At the transition-state theory on ωB97M-V//r²SCAN+rVV10 level, butanethiol adsorbed on amorphous SiO2 with 4.1 F per nm² (1.45 nm² cell) (remark: not checked against measurements; one patch of a glass that a learned potential made; the slab has a lower form) shows an Arrhenius parameter Ea of molecular desorption at 250 °C of 0.61 eV, a common logarithm of k_des in s⁻¹ for the molecularly adsorbed species leaving intact at 150 °C of 9.8, a common logarithm of k_des in s⁻¹ for the molecularly adsorbed species leaving intact at 250 °C of 11.2, a common logarithm of k_des in s⁻¹ for the molecularly adsorbed species leaving intact at 350 °C of 12.1 and a common logarithm of k_des in s⁻¹ for the molecularly adsorbed species leaving intact at 450 °C of 12.8. At the transition-state theory on rev-vdW-DF2//r²SCAN+rVV10 level, MoO2Cl2 adsorbed on a full inhibitor layer of HCOOH (bound by HCOOH + NH2* → CHO2* + NH3; 4.3 per nm²), less one molecule per cell, on non-crystalline Si3N4 with 4.3 surface NH2 and 4.3 surface NH per square nanometer (1.16 nm² surface unit cell) (remark: not checked against measurements; one patch of a glass that a learned potential made; the slab has a lower form; with estimated vibrations) shows an Arrhenius parameter Ea of molecular desorption at 400 °C of 0.89 eV, a common logarithm of k_des in s⁻¹ for the molecularly adsorbed species leaving intact at 250 °C of 8.3, a common logarithm of k_des in s⁻¹ for the molecularly adsorbed species leaving intact at 400 °C of 10.2 and a common logarithm of k_des in s⁻¹ for the molecularly adsorbed species leaving intact at 550 °C of 11.4. According to transition-state theory on HSE06-D3(BJ)//r²SCAN+rVV10, WCl5 adsorbed on Cu2O(100) slab with 5.6 bridge-bonded OH per nm² (native Cu oxide model) (1.43 nm² surface unit cell) (remark: not checked against measurements; a lower, reacted state exists; an electron probably moves on adsorption; includes a rearrangement of the surface; its electronic state is in doubt) has an Arrhenius parameter Ea of molecular desorption at 250 °C of 1.94 eV, a common logarithm of k_des in s⁻¹ for the molecularly adsorbed species leaving intact at 150 °C of -5.5, a common logarithm of k_des in s⁻¹ for the molecularly adsorbed species leaving intact at 250 °C of -1.1, a common logarithm of k_des in s⁻¹ for the molecularly adsorbed species leaving intact at 350 °C of 1.9 and a common logarithm of k_des in s⁻¹ for the molecularly adsorbed species leaving intact at 450 °C of 4.0. At the transition-state theory on optB88-vdW//r²SCAN+rVV10 level, WF6 adsorbed on clean Mo(110) surface (1.12 nm² surface unit cell) (remark: not checked against measurements; the adsorbed molecule has a nearly broken bond) shows an Arrhenius parameter Ea of molecular desorption at 250 °C of 2.26 eV, a common logarithm of k_des in s⁻¹ for the molecularly adsorbed species leaving intact at 150 °C of -10.4, a common logarithm of k_des in s⁻¹ for the molecularly adsorbed species leaving intact at 250 °C of -5.2, a common logarithm of k_des in s⁻¹ for the molecularly adsorbed species leaving intact at 350 °C of -1.7 and a common logarithm of k_des in s⁻¹ for the molecularly adsorbed species leaving intact at 450 °C of 0.8. According to transition-state theory on r²SCAN+rVV10, 1,2-ethanedithiol adsorbed on amorphous HfO2 with 6.7 OH per nm² (1.19 nm² cell) (remark: not checked against measurements; one patch of a glass that a learned potential made) has an Arrhenius parameter Ea of molecular desorption at 250 °C of 1.08 eV, a log10 of the attempt frequency for molecular desorption in s⁻¹ at 250 °C of 17.3, a common logarithm of k_des in s⁻¹ for the molecularly adsorbed species leaving intact at 150 °C of 4.4, a common logarithm of k_des in s⁻¹ for the molecularly adsorbed species leaving intact at 250 °C of 6.9, a common logarithm of k_des in s⁻¹ for the molecularly adsorbed species leaving intact at 350 °C of 8.5 and a common logarithm of k_des in s⁻¹ for the molecularly adsorbed species leaving intact at 450 °C of 9.7. According to transition-state theory on optB88-vdW//r²SCAN+rVV10, AlCl3 adsorbed on a full inhibitor layer of (dimethylamino)trimethylsilane (bound by SiMe3(NMe2) → SiC5H14N* + ½ H2; 2.0 per nm²) on bare W(110) (1.48 nm² cell) (remark: not checked against measurements; with estimated vibrations) has an Arrhenius parameter Ea of molecular desorption at 250 °C of 1.43 eV, a common logarithm of k_des in s⁻¹ for the molecularly adsorbed species leaving intact at 150 °C of -0.4, a common logarithm of k_des in s⁻¹ for the molecularly adsorbed species leaving intact at 250 °C of 2.9 and a common logarithm of k_des in s⁻¹ for the molecularly adsorbed species leaving intact at 350 °C of 5.1. At the transition-state theory on rev-vdW-DF2//r²SCAN+rVV10 level, (2,4-dimethylpentadienyl)(ethylcyclopentadienyl)ruthenium adsorbed on clean Cu(111) surface (0.88 nm² surface unit cell) (remark: this method missed its lab check on desorption; crowded by its periodic images) shows an Arrhenius parameter Ea of molecular desorption at 250 °C of 0.85 eV, a common logarithm of k_des in s⁻¹ for the molecularly adsorbed species leaving intact at 150 °C of 7.2, a common logarithm of k_des in s⁻¹ for the molecularly adsorbed species leaving intact at 250 °C of 9.2, a common logarithm of k_des in s⁻¹ for the molecularly adsorbed species leaving intact at 350 °C of 10.5 and a common logarithm of k_des in s⁻¹ for the molecularly adsorbed species leaving intact at 450 °C of 11.4. At the transition-state theory on optB88-vdW//r²SCAN+rVV10 level, butyl(dimethylamino)dimethylsilane adsorbed on clean Ru(0001) surface (1.01 nm² surface unit cell) (remark: not checked against measurements; crowded by its periodic images) shows an Arrhenius parameter Ea of molecular desorption at 250 °C of 1.52 eV, a common logarithm of k_des in s⁻¹ for the molecularly adsorbed species leaving intact at 150 °C of 2.1, a common logarithm of k_des in s⁻¹ for the molecularly adsorbed species leaving intact at 250 °C of 5.6, a common logarithm of k_des in s⁻¹ for the molecularly adsorbed species leaving intact at 350 °C of 7.9 and a common logarithm of k_des in s⁻¹ for the molecularly adsorbed species leaving intact at 450 °C of 9.6.